compound	case	functional	remark	lower limit of log10 of the uptake rate on bare Si over that on SiOCH (600 °C)	upper limit of log10 of the uptake rate on bare Si over that on SiOCH (600 °C)
bare Si(100), with buckled dimers (p(2×2)) versus methylated amorphous SiO2 (a model of SiOCH), with 2.8 Si-CH3 and 1.4 OH per nm²	initial uptake of AsH3 with no inhibitor, under 10 Pa of precursor	transition-state theory on r²SCAN+rVV10 (no better than guessing on published processes)	this method missed its lab check on sticking probabilities; first steps on ideal surfaces, not a film's selectivity; one patch of a glass that a learned potential made; the limits are for a further step that takes 1 s or no time; the slab may have a lower form; this approach missed its lab check on selectivity	13.8	16.3